{"formula": "NbAsSe5", "case": "Ti substituting for Nb in a sheet, 1 in 4", "xc": "r²SCAN", "remark": "doubtful", "work function [eV]": 4.82}
{"formula": "Sn2PdCo(10-10) slab", "sg": "P-3m1, #164", "case": "thickness t = 13.6 Å", "xc": "BLYP", "work function [eV]": 3.90}
{"formula": "Ba2O", "sg": "P4/nmm", "case": "(100) surface, 10.1 Å film", "xc": "MS-PBEl", "work function [eV]": 2.04}
{"formula": "Cu2Ni3Ge2", "sg": "R-3m", "case": "(0001) surface, 12.3 Å film", "xc": "GGA-PBEsol", "work function [eV]": 4.26}
{"formula": "beta-WB", "sg": "Cmcm", "case": "(100) surface, 6.3 Å film", "xc": "GGA-PBEsol", "work function [eV]": 4.85}
{"formula": "Zr3C", "sg": "R-3m", "case": "(11-20) surface, 6.5 Å film", "xc": "GGA-PBEsol", "work function [eV]": 3.19}
{"formula": "RhNb4Ta3", "case": "thin (110)-oriented layer, t ≈ 9 Å, outermost Nb atoms replaced with V", "xc": "r²SCAN", "remark": "doubtful", "work function [eV]": 4.19}
{"formula": "Fe2PdNi6", "case": "(001) film, about 7 Å thick (on the ordered crystal's own axes), with Co for the outermost Ni", "xc": "HSE", "remark": "doubtful: the cells may be in different spin or electronic states, so their differences needn't come from the stated change", "work function [eV]": 4.03}
{"formula": "Cu2YMg4(10-11) slab", "sg": "R-3m, #166", "case": "thickness t = 8.1 Å", "xc": "HSE", "work function [eV]": 3.66}
{"formula": "Ga4La9(101) slab", "sg": "I4/m, #87", "case": "thickness t = 9.3 Å", "xc": "r²SCAN", "work function [eV]": 2.46}
{"formula": "Al2RhNb", "case": "thin (110)-oriented layer, approximately 8 Å thick, indexed in the ordered unit cell, with Ru on the outermost Al sites", "xc": "HISS", "work function [eV]": 4.66}
{"formula": "alpha-Ti2O3(11-20) slab", "case": "thickness t = 7.6 Å", "xc": "GGA-PBEsol", "work function [eV]": 3.80, "lab value": "Ti2O3 (R-3c): work function 3.9 eV (single crystal, (10-12) face, UHV cleaved)"}
{"formula": "Co3Ti(10-10) slab", "sg": "P6_3/mmc, #194", "case": "thickness t = 10.9 Å", "xc": "GGA-PBEsol", "work function [eV]": 4.77}
{"formula": "Ba2Sr7", "case": "(10-11) film, about 10 Å thick ({811} on the underlying cubic axes), with Y for the outermost Sr", "xc": "HISS", "work function [eV]": 2.61}
{"formula": "Ga4Rh5Ti(101) slab", "sg": "P4/mmm, #123", "case": "thickness t = 11.5 Å", "xc": "HSE", "work function [eV]": 4.04}
{"formula": "GaPtZrLi(110) slab", "sg": "F-43m, #216", "case": "thickness t = 4.4 Å", "xc": "WC", "work function [eV]": 3.18}
{"formula": "Au4PdCa5", "case": "thin (110)-oriented layer, t ≈ 8 Å, outermost Au atoms replaced with Li", "xc": "r²SCAN", "work function [eV]": 3.23}
{"formula": "GeSb2SeTe3", "sg": "Pm, #6", "case": "two-dimensional structure, 2 layers thick", "xc": "LDA", "remark": "doubtful", "work function [eV]": 5.53}
{"formula": "Sc3Te4(001) slab", "sg": "C2/m, #12", "case": "thickness t = 12.6 Å", "xc": "vdW-DF2", "work function [eV]": 4.61}
{"formula": "In2Ir3V(101) slab", "sg": "P4/mmm, #123", "case": "thickness t = 11.2 Å", "xc": "GGA-PBEsol", "work function [eV]": 4.40}
{"formula": "Y3Ni2AuIn3", "sg": "P-62m", "case": "(10-10) surface, 19.5 Å film", "xc": "r²SCAN", "work function [eV]": 3.45}
{"formula": "Ag3Pt(11-20) slab", "sg": "R-3m, #166", "case": "thickness t = 8.4 Å", "xc": "r²SCAN", "work function [eV]": 4.24}
{"formula": "RhIr3(100) slab", "sg": "I4/mmm, #139", "case": "thickness t = 7.6 Å", "xc": "BEEF-vdW", "work function [eV]": 5.66}
{"formula": "Pt2Sn3", "sg": "R-3c", "case": "(10-11) surface, 5.6 Å film", "xc": "HSE", "work function [eV]": 4.58}
{"formula": "Ir5TiSc4(110) slab", "sg": "P4/mmm, #123", "case": "thickness t = 6.5 Å", "xc": "r²SCAN", "work function [eV]": 4.30}
{"formula": "Co3Rh(311) slab", "sg": "Pm-3m, #221", "case": "thickness t = 5.4 Å", "xc": "HSE", "work function [eV]": 4.22}
{"formula": "ScPdSi", "sg": "P-6m2", "case": "(11-20) surface, 6.3 Å film", "xc": "GGA-PBEsol", "remark": "doubtful: the cells may differ in a second way, such as a distortion that only some of them made, so their differences needn't come from the stated change", "work function [eV]": 4.21}
{"formula": "Nb2CrRu", "sg": "P4/mmm", "case": "(110) surface, 8.7 Å film", "xc": "WC", "work function [eV]": 4.22}
{"formula": "Mn2PuSi2(100) slab", "sg": "I4/mmm, #139", "case": "thickness t = 3.8 Å", "xc": "GGA-PBEsol", "remark": "doubtful", "work function [eV]": 3.78}
{"formula": "PtNbSi(010) slab", "sg": "Pnma, #62", "case": "thickness t = 7.6 Å", "xc": "r2SCAN+SOC", "work function [eV]": 4.61}
{"formula": "BiIn(100) slab", "sg": "P4/nmm, #129", "case": "thickness t = 4.9 Å", "xc": "GGA-PBEsol", "remark": "doubtful", "work function [eV]": 4.08}
{"formula": "Co2Y2Mg3(100) slab", "sg": "Cmmm, #65", "case": "thickness t = 3.7 Å", "xc": "r²SCAN", "work function [eV]": 3.31}